First-principles data

Si₃H₈* → SiH₃SiH₂* + SiH₃* on Si-terminated Mo₃Si(110) with 3.7 PF₃ nm⁻² preadsorbed, in-plane cell area 1.35 nm² | r2SCAN+rVV10//rev-vdW-DF2 (remark: the same calculation in rev-vdW-DF2 missed its lab check on clean surfaces' barriers; the layer rearranges into a higher form than its reference, and a lower one may exist) | energy barrier for the surface reaction from the adsorbed initial state 1.01 eV | reverse barrier height, Eb,rev, from products at infinite separation on the surface 1.74 eV | energy of the activated complex relative to the reactant in the gas phase -0.56 eV | change in apparent activation energy relative to the clean surface, both measured from the gas phase 1.23 eV
amorphous indium zinc oxide with an atomic In:Zn ratio of 2:1, O atom (bonded to 4 In; 3.66 Å from the defect) at an O vacancy (charge 0; the missing O was bonded to 3 In and 1 Zn; nearest metals In at 2.0 Å, In at 2.1 Å, In at 2.5 Å, Zn at 2.8 Å and In at 3.0 Å) | r²SCAN (remark: not checked against measurements; a learned potential made the glass; it may ionize in a larger cell; with the core hole its sign may differ) | O 1s XPS binding energy shift (initial-state approximation) referenced to the mean of all O sites in the defect-free film 0.50 eV | initial-state oxygen 1s core-electron binding energy minus that of the same atom without the defect 0.02 eV
TiO₂(110) (rutile, fluorinated, 5.2 terminal F nm⁻² + 5.2 bridging F nm⁻²), C atom (bonded to 3 H and O) of intact adsorbed MeOH, at a coverage of 0.87/nm² | HSE06 ΔSCF on r2SCAN+rVV10 geometries (remark: its lab check passed, but had no case like this; one of several forms of this termination; the surface is metastable, as it has a lower form) | EB(C 1s) (adsorbate-free surface E_vac = 0, calibrated to one experimental line) 293.02 eV
F-43m BAs containing 5.7×10²⁰ cm⁻³ of S_As defects (1.56% of As sites), periodically doped with neutral impurities, r2SCAN cell parameters from before doping, excluding SOC | HSE06 on r2SCAN geometries (remark: not checked against measurements) | Ω_cell × rms electron–dopant matrix element Mkk′ for k and k′ 0.66 Å⁻¹ apart at 0.01 eV from the band edge 11 eV Å³
Si-Si bond oxidation in an aqueous medium with HO₂⁻ as the oxidant (silicon represented by a SiH₂(SiH₃)-SiH₃ cluster), 1 M etchant, +2 explicit H2O, multi-step oxidation | ωB97M-V/SMD//B3LYP-D4 (remark: this method missed its lab check; the change with temperature is unreliable) | Δ‡G at 80 °C (greatest increase from the reactants or any preceding local minimum) 67.3 kJ mol⁻¹ | common logarithm of the transition-state theory (TST) rate per bond per second in 1 molar etchant at 80 °C 2.9
grain boundary diffusion of Ta in bcc Mo along the Σ5(310)[001] symmetric tilt boundary | r²SCAN (remark: this method missed its lab check) | E_segr vs the solute in its ground-state site in bulk Mo (<0 = bound) 0.03 eV
a bilayer of ZrSSe (Se-Zr-S from the bottom) on SnS2 midway between AbC AcB and AbC BaC stacking, sites lettered from the bottom, anions in capitals, strained to a common lattice | optB86b-vdW (remark: not checked against measurements; sensitive to the choice of valence shells) | relative energy ΔE (reference: AbC AcB stacking) 10.27 meV per unit cell | spacing of the atomic planes bounding the van der Waals gap 3.118 Å
gaseous Mo(acac)2, name: bis(acetylacetonato)molybdenum | binary-encounter-Bethe (BEB) theory on G0W0 levels//ωB97X-D3(BJ) (remark: not checked against measurements) | total EI cross section (8 eV) 0.439 Å² | total EI cross section (10 eV) 1.71 Å² | total EI cross section (12 eV) 3.55 Å² | total EI cross section (15 eV) 7.19 Å² | total EI cross section (20 eV) 15.3 Å² | total EI cross section (30 eV) 27.0 Å²